Computed values

Task: estimate the r2SCAN+rVV10 result for Fm3̄m Pd(100) on a P3̄m1 SnSe₂(0001) substrate (remark: this method failed a lab check: work of separation).
Answer: work of separation 2.15 J/m²

Task: estimate the r2SCAN+rVV10 result for F4̄3m ZnSe(100) on an I4̄ ZnAl₂Se₄(100) substrate.
Answer: work of separation 1.68 J/m², shortest distance across 2.34 Å and interface dipole 0.391 eV